DFT results

Compound, Symmetry, Theory, Calculated bandgap energy [eV]
PaCBr, C2/m, HSE06, 0.58